Relaxed structures from a DFT study of Ge on Al's site next to O on N's site in AlN (P63mc)

They can include metastable forms, forms that only their symmetry keeps from distorting, and reference structures, such as a clean host or a free molecule. Many lattices were held, and may come from another functional. Learned potentials proposed many of the starting structures, and made any amorphous part.

A supercell with the defect (79 Al, 1 Ge, 79 N and 1 O atoms, charge +1, net moment 1 μB), relaxed in HSE06:
160
Lattice="-12.4285 0 0 6.2142 -5.3817 9.9579 -1.5536 13.4542 0" pbc="T T T"
Al -12.479 1.835 0.017
Al -9.314 1.795 0.01
Al -3.121 1.803 0.002
Al -10.877 4.483 0.001
Al -7.764 4.472 0.002
Al -4.663 4.481 0.002
Al -9.3 7.143 0.002
Al -6.205 7.165 0.002
Al -3.104 7.176 0.001
Al -4.651 9.863 0.002
Al -1.544 9.856 0.008
Al -6.192 12.555 0.001
Al -3.152 12.58 0.017
Ge -12.504 12.609 0.064
N -7.789 -0.912 1.864
N -4.667 -0.899 1.9
N -1.569 -0.893 1.908
N -9.333 1.787 1.901
N -6.225 1.782 1.893
N -3.114 1.793 1.9
N -0.015 1.804 1.907
N -10.876 4.483 1.9
N -7.769 4.479 1.902
N -4.663 4.48 1.904
N -1.554 4.49 1.897
N -9.316 7.172 1.903
N -6.21 7.171 1.905
N -3.104 7.177 1.902
N 0.008 7.186 1.891
N -10.871 9.887 1.863
N -7.762 9.862 1.895
N -4.659 9.867 1.903
N -1.55 9.877 1.9
N -10.93 -0.866 1.966
Al -10.894 0.947 2.533
Al -7.776 0.889 2.485
Al -4.667 0.895 2.489
Al -1.566 0.902 2.503
Al -9.322 3.591 2.492
Al -6.217 3.579 2.485
Al -3.105 3.587 2.485
Al -0.005 3.602 2.496
Al -10.871 6.279 2.487
Al -7.762 6.274 2.493
Al -4.657 6.274 2.49
Al -1.546 6.283 2.482
Al -9.315 8.969 2.481
Al -6.21 8.963 2.492
Al -3.108 8.968 2.488
Al 0.005 8.976 2.482
Al -1.605 11.649 2.532
Al -10.879 11.66 2.498
Al -7.771 11.652 2.483
Al -4.675 11.657 2.499
N -9.331 -1.791 4.383
N -6.223 -1.795 4.382
N -3.111 -1.797 4.395
N -0.008 -1.796 4.41
N -7.772 0.888 4.382
N -4.662 0.893 4.388
N -1.552 0.892 4.396
N 1.551 0.903 4.41
N -9.318 3.585 4.391
N -6.216 3.578 4.385
N -3.097 3.58 4.383
N 0.005 3.587 4.392
N -7.758 6.278 4.4
N -4.65 6.272 4.398
N -1.539 6.277 4.38
N 1.562 6.277 4.386
N -9.325 8.973 4.38
N -6.213 8.963 4.399
N -3.103 8.973 4.386
N 0.006 8.974 4.38
Al -7.772 -0.899 4.982
Al -4.666 -0.9 4.978
Al -1.563 -0.898 4.994
Al 1.547 -0.894 4.992
Al -9.317 1.795 4.988
Al -6.216 1.785 4.974
Al -3.107 1.787 4.977
Al -0.006 1.798 4.993
Al -7.764 4.48 4.975
Al -4.654 4.464 4.956
Al -1.548 4.483 4.974
Al 1.558 4.484 4.979
Al -9.318 7.177 4.971
Al -6.202 7.168 4.979
Al -3.087 7.177 4.956
Al 0.011 7.176 4.97
Al -7.771 9.865 4.972
Al -4.658 9.864 4.978
Al -1.549 9.861 4.985
Al 1.554 9.867 4.981
N -6.213 -3.594 6.877
N -3.107 -3.596 6.884
N 0.005 -3.594 6.882
N 3.11 -3.587 6.878
N -7.77 -0.9 6.878
N -4.662 -0.905 6.878
N -1.554 -0.907 6.887
N 1.554 -0.9 6.885
N -6.212 1.786 6.877
N -3.1 1.777 6.874
N 0.003 1.789 6.887
N 3.112 1.793 6.884
N -7.76 4.485 6.883
N -4.646 4.451 6.854
N -1.542 4.478 6.876
N 1.564 4.483 6.88
N -9.307 7.178 6.876
N -6.176 7.155 6.913
N -3.073 7.177 6.855
N 0.019 7.176 6.869
Al -6.206 3.579 7.449
Al -4.593 6.237 7.373
Al -7.761 6.277 7.445
Al -6.214 8.968 7.445
Al -6.216 -1.794 7.464
Al -3.109 -1.798 7.469
Al 0.001 -1.799 7.471
Al 3.106 -1.794 7.473
Al -7.765 0.894 7.469
Al -4.656 0.89 7.464
Al -1.547 0.886 7.473
Al 1.557 0.895 7.473
Al -3.085 3.564 7.458
Al 0.012 3.582 7.469
Al 3.113 3.585 7.469
Al -1.523 6.27 7.456
Al 1.565 6.276 7.461
Al -3.101 8.964 7.452
Al 0.006 8.965 7.466
Al 3.105 8.971 7.466
O -4.275 6.049 9.177
N -1.572 -4.518 9.358
N 1.552 -4.49 9.367
N 4.648 -4.478 9.371
N -4.705 -4.448 9.374
N -6.222 -1.781 9.365
N -3.111 -1.807 9.371
N -0.001 -1.809 9.371
N 3.107 -1.79 9.371
N -4.654 0.893 9.366
N -1.538 0.875 9.371
N 1.562 0.892 9.373
N 4.668 0.908 9.368
N -3.062 3.536 9.361
N -6.191 3.613 9.356
N 0.022 3.575 9.368
N 3.123 3.593 9.371
N -7.806 6.298 9.375
N -1.496 6.263 9.359
N 1.563 6.274 9.364
Al -4.598 4.41 9.935
Al -3.023 7.156 9.936
Al -0.003 -3.6 9.953
Al 4.655 -0.883 9.957
Al -6.204 1.796 9.95
Al -1.525 4.466 9.951
